Computed values

Task: estimate the PBEsol result for NaCuCr₂F₈ (#71).
Answer: maximum site-projected spin moment 2.406 μ_B, mean density of states in a window of roughly ±0.4 eV centred on EF 0.251 states/eV per atom and DOS spin polarization near EF 74.41 %

Task: estimate the PBEsol result for MgNiF4 (Cmmm).
Answer: maximum site-projected spin moment 1.686 μ_B

Q: What does LDA give for Al₄PAs₂Sb (#6) (uniaxially strained by +2.4% along [001])?
A: The volume is 23.4 Å^3/atom.

Q: What does r²SCAN give for Sr₂TiGeO₆ (#225) (remark: doubtful)?
A: The conduction-band effective mass is 1.64 m_e.

Task: estimate the PBE+D3(BJ) result for MoPtS₄ (#164) (uniaxially strained by -2% along [0001]).
Answer: mean density of states in a window of roughly ±0.4 eV centred on EF 0.360 states/eV per atom, ΔE vs. the undeformed cell 1.529 meV atom⁻¹ and σ (uniaxial, tension positive) -1.287 GPa

Task: estimate the HSE06@PBE result for ZnO (zinc oxide) (#194).
Answer: calculated bandgap 2.37 eV
When ZnO (hexagonal, P63mc) is measured, the band gap is 3.35 eV.

Task: estimate the EAM (force field) result for Fe₂PdPt (#156) (remark: without LO-TO splitting).
Answer: top zone-centre optical mode 273 cm^-1

Q: What does PBE+D3(BJ) give for AlB5P6 (P-62m) (remark: doubtful)?
A: The conduction-band effective mass is 0.29 m_e.

Q: What does MACE-MPA-0 (machine-learned potential) give for Ga₃PSb₂ (#44) ((010) plane strained biaxially by -1.2%)?
A: The volume is 25.9 Å^3/atom.

Task: estimate the PBEsol result for NaSrP (#189) (remark: without LO-TO splitting).
Answer: top zone-centre optical mode 254 cm^-1

Task: estimate the PBE result for CuPt-ordered Ga₂PAs (ε = +2% along [112̄0], all other strain components zero).
Answer: average distance from each atom to its closest neighbor 2.418 angstrom, shortest As nearest-neighbour distance 2.462 angstrom and distance from arsenic to the furthest atom in its first coordination sphere 2.493 angstrom

Task: estimate the MACE-MPA-0 (machine-learned potential) result for Mn₃AuZn₂ (#65) (uniaxially strained by +0.8% along [001]).
Answer: volume 14.7 Å^3/atom

Task: estimate the WC result for NaLaZr₂O₆ (#8) (remark: doubtful: it includes the strain energy of another functional's geometry).
Answer: formation enthalpy -3.24 eV atom⁻¹

Q: What does r²SCAN give for Mo₆CoIr (#200)?
A: The mean density of states in a window of roughly ±0.2 eV centred on EF is 0.971 states/eV per atom, the DOS spin polarization near EF is -13.76 % and the maximum site-projected spin moment is 1.853 μ_B.

Task: estimate the rev-vdW-DF2 result for ZrSn₂S₆ (#164).
Answer: volume 22.9 Å^3/atom

Q: What does PBEsol give for anatase TiO2 (I41/amd) (at 9 GPa)?
A: The conduction-band effective mass is 0.52 m_e.
In the lab, TiO2 (anatase, I41/amd) at ambient pressure shows an electron mass of 1 m_e (approximate).